Simulation summary

a-InZnO (In:Zn = 1:1), hydroxyl's O at interstitial H (charge -1; with two electrons trapped on metals); DFT-r2SCAN (remark: such values missed their lab check; a learned potential made the glass; most sites may ionize in a larger cell; some sites aren't minima in HSE06; most sites include a lasting rearrangement of the glass; most sites are probably less stable than at charge +1); mean absolute ¹⁷O NQCC (C_Q) of 16 oxygen sites 5.04 MHz; ¹⁷O NMR quadrupolar coupling magnitude abs(C_Q), lowest of 16 sites 2.66 MHz; maximum magnitude of the ¹⁷O quadrupolar coupling constant C_Q over 16 sites 7.03 MHz; standard deviation (1σ) of the magnitude of the ¹⁷O quadrupolar coupling constant C_Q over 16 sites 1.43 MHz; ¹⁷O C_Q magnitude (mean of the 6 sites with 2 In and 1 Zn neighbors) 4.79 MHz; size of the quadrupole coupling C_Q of ¹⁷O (mean over the 5 sites where it's bonded to 3 In) 5.43 MHz
amorphous In-Ga-Zn oxide (In:Ga:Zn = 2:1:1), O atom (of those within 4 Å) whose 1s level changes most at an O vacancy holding one H (charge +1); DFT-r2SCAN (remark: such values missed their lab check; a learned potential made the glass; some sites include a lasting rearrangement of the glass); mean absolute ¹⁷O NQCC (C_Q) of 20 oxygen sites 3.06 MHz; ¹⁷O NMR quadrupolar coupling magnitude abs(C_Q), lowest of 20 sites 0.62 MHz; maximum magnitude of the ¹⁷O quadrupolar coupling constant C_Q over 20 sites 6.12 MHz; standard deviation (1σ) of the magnitude of the ¹⁷O quadrupolar coupling constant C_Q over 20 sites 1.42 MHz; size of the quadrupole coupling C_Q of ¹⁷O (mean over the 4 sites where it's bonded to 2 In, 1 Ga and 1 Zn) 2.73 MHz; ¹⁷O C_Q magnitude (mean of the 3 sites with 2 In and 2 Zn neighbors) 1.47 MHz
a-InGaZnO4 cooled at a rate of 270 × 10¹² K/s, O atom (of those within 4 Å) whose 1s level changes most at an O vacancy holding one H (charge +1); HSE06 on r²SCAN geometries (remark: such values missed their lab check; a learned potential made the glass; some sites include a lasting rearrangement of the glass); size of the quadrupole coupling C_Q of ¹⁷O (mean over the 3 sites where it's bonded to 2 In, 1 Ga and 1 Zn) 2.97 MHz
amorphous In-Ga-Zn oxide (In:Ga:Zn = 3:1:2), O atom (of those within 4 Å) whose 1s level changes most at an O vacancy holding one H (charge +1); DFT-r2SCAN (remark: such values missed their lab check; a learned potential made the glass; some sites aren't minima in HSE06; some sites include a lasting rearrangement of the glass); mean absolute ¹⁷O NQCC (C_Q) of 19 oxygen sites 3.93 MHz; ¹⁷O NMR quadrupolar coupling magnitude abs(C_Q), lowest of 19 sites 1.23 MHz; maximum magnitude of the ¹⁷O quadrupolar coupling constant C_Q over 19 sites 5.61 MHz; standard deviation (1σ) of the magnitude of the ¹⁷O quadrupolar coupling constant C_Q over 19 sites 1.17 MHz
a-In–Ga–Zn–O with cation ratio In:Ga:Zn = 1:1:4, hydroxyl's O at an O vacancy holding two H (charge +2); LAK on r²SCAN geometries (remark: such values missed their lab check; a learned potential made the glass); mean absolute ¹⁷O NQCC (C_Q) of 4 oxygen sites 5.92 MHz; ¹⁷O NMR quadrupolar coupling magnitude abs(C_Q), lowest of 4 sites 5.73 MHz; maximum magnitude of the ¹⁷O quadrupolar coupling constant C_Q over 4 sites 6.14 MHz; standard deviation (1σ) of the magnitude of the ¹⁷O quadrupolar coupling constant C_Q over 4 sites 0.18 MHz
a-InGaO (In:Ga = 3:1), O atom (of those within 4 Å) whose 1s level changes most at an O vacancy holding two H (charge 0); DFT-r2SCAN (remark: such values missed their lab check; a learned potential made the glass); mean absolute ¹⁷O NQCC (C_Q) of 4 oxygen sites 3.26 MHz; ¹⁷O NMR quadrupolar coupling magnitude abs(C_Q), lowest of 4 sites 2.22 MHz; maximum magnitude of the ¹⁷O quadrupolar coupling constant C_Q over 4 sites 5.74 MHz; standard deviation (1σ) of the magnitude of the ¹⁷O quadrupolar coupling constant C_Q over 4 sites 1.67 MHz
a-In–Ga–Zn–O with cation ratio In:Ga:Zn = 5:1:3, O atom (of those within 4 Å) whose 1s level changes most at interstitial H (charge -1); LAK on r²SCAN geometries (remark: such values missed their lab check; a learned potential made the glass; some sites include a lasting rearrangement of the glass; most sites probably have a lower form); mean absolute ¹⁷O NQCC (C_Q) of 16 oxygen sites 3.05 MHz; ¹⁷O NMR quadrupolar coupling magnitude abs(C_Q), lowest of 16 sites 0.74 MHz; maximum magnitude of the ¹⁷O quadrupolar coupling constant C_Q over 16 sites 5.37 MHz; standard deviation (1σ) of the magnitude of the ¹⁷O quadrupolar coupling constant C_Q over 16 sites 1.58 MHz; ¹⁷O C_Q magnitude (mean of the 3 sites with 2 In and 2 Zn neighbors) 1.95 MHz; size of the quadrupole coupling C_Q of ¹⁷O (mean over the 3 sites where it's bonded to 4 In) 2.22 MHz
a-In–Ga–Zn–O with cation ratio In:Ga:Zn = 4:1:1, hydroxyl's O at interstitial H (charge -1; with two electrons trapped on metals); LAK on r²SCAN geometries (remark: such values missed their lab check; a learned potential made the glass; some sites may ionize in a larger cell; some sites aren't minima in HSE06; some sites include a lasting rearrangement of the glass; most sites are probably less stable than at charge +1); mean absolute ¹⁷O NQCC (C_Q) of 16 oxygen sites 5.65 MHz; ¹⁷O NMR quadrupolar coupling magnitude abs(C_Q), lowest of 16 sites 3.08 MHz; maximum magnitude of the ¹⁷O quadrupolar coupling constant C_Q over 16 sites 7.46 MHz; standard deviation (1σ) of the magnitude of the ¹⁷O quadrupolar coupling constant C_Q over 16 sites 1.23 MHz; size of the quadrupole coupling C_Q of ¹⁷O (mean over the 3 sites where it's bonded to 2 In) 5.43 MHz; ¹⁷O C_Q magnitude (mean of the 3 sites with 2 In and 1 Zn neighbors) 4.33 MHz
a-In–Ga–Zn–O with cation ratio In:Ga:Zn = 10:1:1, hydroxyl's O at interstitial H (charge +1); HSE06 on r²SCAN geometries (remark: such values missed their lab check; a learned potential made the glass; some sites aren't minima in HSE06; some sites include a lasting rearrangement of the glass); mean absolute ¹⁷O NQCC (C_Q) of 15 oxygen sites 5.28 MHz; ¹⁷O NMR quadrupolar coupling magnitude abs(C_Q), lowest of 15 sites 3.73 MHz; maximum magnitude of the ¹⁷O quadrupolar coupling constant C_Q over 15 sites 6.70 MHz; standard deviation (1σ) of the magnitude of the ¹⁷O quadrupolar coupling constant C_Q over 15 sites 0.94 MHz; size of the quadrupole coupling C_Q of ¹⁷O (mean over the 4 sites where it's bonded to 2 In) 5.90 MHz; ¹⁷O C_Q magnitude (mean of the 4 sites with 2 In and 1 Zn neighbors) 4.81 MHz
a-In–Ga–Zn–O with cation ratio In:Ga:Zn = 4:2:3, O atom (of those within 4 Å) whose 1s level changes most at an O vacancy (charge 0); LAK on r²SCAN geometries (remark: such values missed their lab check; a learned potential made the glass; some sites may ionize in a larger cell; some sites include a lasting rearrangement of the glass); mean absolute ¹⁷O NQCC (C_Q) of 19 oxygen sites 3.24 MHz; ¹⁷O NMR quadrupolar coupling magnitude abs(C_Q), lowest of 19 sites 1.54 MHz; maximum magnitude of the ¹⁷O quadrupolar coupling constant C_Q over 19 sites 4.76 MHz; standard deviation (1σ) of the magnitude of the ¹⁷O quadrupolar coupling constant C_Q over 19 sites 1.00 MHz; ¹⁷O C_Q magnitude (mean of the 3 sites with 3 In and 1 Zn neighbors) 2.42 MHz; size of the quadrupole coupling C_Q of ¹⁷O (mean over the 3 sites where it's bonded to 1 In, 1 Ga and 1 Zn) 4.24 MHz
a-InZnO (In:Zn = 1:3), O atom (of those within 4 Å) whose 1s level changes most at an O vacancy holding one H (charge -1; with two electrons trapped on metals); DFT-r2SCAN (remark: such values missed their lab check; a learned potential made the glass; most sites may ionize in a larger cell; some sites include a lasting rearrangement of the glass; most sites are probably less stable than at charge +1); mean absolute ¹⁷O NQCC (C_Q) of 9 oxygen sites 3.25 MHz; ¹⁷O NMR quadrupolar coupling magnitude abs(C_Q), lowest of 9 sites 1.77 MHz; maximum magnitude of the ¹⁷O quadrupolar coupling constant C_Q over 9 sites 5.91 MHz; standard deviation (1σ) of the magnitude of the ¹⁷O quadrupolar coupling constant C_Q over 9 sites 1.55 MHz
a-In–Ga–Zn–O with cation ratio In:Ga:Zn = 3:1:1, hydroxyl's O at an O vacancy holding two H (charge +2); LAK on r²SCAN geometries (remark: such values missed their lab check; a learned potential made the glass); mean absolute ¹⁷O NQCC (C_Q) of 4 oxygen sites 5.66 MHz; ¹⁷O NMR quadrupolar coupling magnitude abs(C_Q), lowest of 4 sites 4.93 MHz; maximum magnitude of the ¹⁷O quadrupolar coupling constant C_Q over 4 sites 6.36 MHz; standard deviation (1σ) of the magnitude of the ¹⁷O quadrupolar coupling constant C_Q over 4 sites 0.63 MHz
amorphous-phase In2O3, O atom (of those within 4 Å) whose 1s level changes most at interstitial H (charge -1); LAK on r²SCAN geometries (remark: such values missed their lab check; a learned potential made the glass; some sites include a lasting rearrangement of the glass; most sites probably have a lower form); mean absolute ¹⁷O NQCC (C_Q) of 16 oxygen sites 2.99 MHz; ¹⁷O NMR quadrupolar coupling magnitude abs(C_Q), lowest of 16 sites 1.51 MHz; maximum magnitude of the ¹⁷O quadrupolar coupling constant C_Q over 16 sites 4.36 MHz; standard deviation (1σ) of the magnitude of the ¹⁷O quadrupolar coupling constant C_Q over 16 sites 1.00 MHz; size of the quadrupole coupling C_Q of ¹⁷O (mean over the 6 sites where it's bonded to 3 In) 4.05 MHz; size of the quadrupole coupling C_Q of ¹⁷O (mean over the 10 sites where it's bonded to 4 In) 2.35 MHz
a-InZnO (In:Zn = 1:5), O atom (of those within 4 Å) whose 1s level changes most at an O vacancy holding one H (charge +1); LAK on r²SCAN geometries (remark: such values missed their lab check; a learned potential made the glass; some sites include a lasting rearrangement of the glass); mean absolute ¹⁷O NQCC (C_Q) of 6 oxygen sites 2.88 MHz; ¹⁷O NMR quadrupolar coupling magnitude abs(C_Q), lowest of 6 sites 1.13 MHz; maximum magnitude of the ¹⁷O quadrupolar coupling constant C_Q over 6 sites 4.58 MHz; standard deviation (1σ) of the magnitude of the ¹⁷O quadrupolar coupling constant C_Q over 6 sites 1.21 MHz
a-InZnO (In:Zn = 5:1), O atom (of those within 4 Å) whose 1s level changes most at interstitial H (charge -1); DFT-r2SCAN (remark: such values missed their lab check; a learned potential made the glass; some sites include a lasting rearrangement of the glass; most sites probably have a lower form); mean absolute ¹⁷O NQCC (C_Q) of 8 oxygen sites 3.17 MHz; ¹⁷O NMR quadrupolar coupling magnitude abs(C_Q), lowest of 8 sites 1.74 MHz; maximum magnitude of the ¹⁷O quadrupolar coupling constant C_Q over 8 sites 5.65 MHz; standard deviation (1σ) of the magnitude of the ¹⁷O quadrupolar coupling constant C_Q over 8 sites 1.43 MHz; size of the quadrupole coupling C_Q of ¹⁷O (mean over the 3 sites where it's bonded to 3 In) 4.42 MHz; ¹⁷O C_Q magnitude (mean of the 3 sites with 3 In and 1 Zn neighbors) 2.64 MHz
a-In–Ga–Zn–O with cation ratio In:Ga:Zn = 1:1:2, O atom (of those within 4 Å) whose 1s level changes most at an O vacancy holding one H (charge +1); DFT-r2SCAN (remark: such values missed their lab check; a learned potential made the glass; some sites include a lasting rearrangement of the glass); mean absolute ¹⁷O NQCC (C_Q) of 17 oxygen sites 3.66 MHz; ¹⁷O NMR quadrupolar coupling magnitude abs(C_Q), lowest of 17 sites 1.75 MHz; maximum magnitude of the ¹⁷O quadrupolar coupling constant C_Q over 17 sites 5.98 MHz; standard deviation (1σ) of the magnitude of the ¹⁷O quadrupolar coupling constant C_Q over 17 sites 1.37 MHz
a-In–Ga–Zn–O with cation ratio In:Ga:Zn = 2:2:1, hydroxyl's O at interstitial H (charge +1); LAK on r²SCAN geometries (remark: such values missed their lab check; a learned potential made the glass; some sites include a lasting rearrangement of the glass); mean absolute ¹⁷O NQCC (C_Q) of 32 oxygen sites 5.66 MHz; ¹⁷O NMR quadrupolar coupling magnitude abs(C_Q), lowest of 32 sites 2.82 MHz; maximum magnitude of the ¹⁷O quadrupolar coupling constant C_Q over 32 sites 7.25 MHz; standard deviation (1σ) of the magnitude of the ¹⁷O quadrupolar coupling constant C_Q over 32 sites 0.90 MHz; size of the quadrupole coupling C_Q of ¹⁷O (mean over the 3 sites where it's bonded to 2 Ga) 5.67 MHz; ¹⁷O C_Q magnitude (mean of the 3 sites with 1 Ga and 1 Zn neighbors) 6.40 MHz
a-InGaO (In:Ga = 1:2), hydroxyl's O at interstitial H (charge -1; with two electrons trapped on metals); HSE06 on r²SCAN geometries (remark: such values missed their lab check; a learned potential made the glass; some sites may ionize in a larger cell; most sites include a lasting rearrangement of the glass; most sites are probably less stable than at charge +1); mean absolute ¹⁷O NQCC (C_Q) of 8 oxygen sites 5.94 MHz; ¹⁷O NMR quadrupolar coupling magnitude abs(C_Q), lowest of 8 sites 4.68 MHz; maximum magnitude of the ¹⁷O quadrupolar coupling constant C_Q over 8 sites 6.86 MHz; standard deviation (1σ) of the magnitude of the ¹⁷O quadrupolar coupling constant C_Q over 8 sites 0.74 MHz
amorphous Ga-Zn oxide (Ga:Zn = 1:1), hydroxyl's O at interstitial H (charge -1; with two electrons trapped on metals); HSE06 on r²SCAN geometries (remark: such values missed their lab check; a learned potential made the glass; some sites may ionize in a larger cell; most sites include a lasting rearrangement of the glass; most sites are probably less stable than at charge +1); mean absolute ¹⁷O NQCC (C_Q) of 8 oxygen sites 6.23 MHz; ¹⁷O NMR quadrupolar coupling magnitude abs(C_Q), lowest of 8 sites 4.61 MHz; maximum magnitude of the ¹⁷O quadrupolar coupling constant C_Q over 8 sites 7.17 MHz; standard deviation (1σ) of the magnitude of the ¹⁷O quadrupolar coupling constant C_Q over 8 sites 0.99 MHz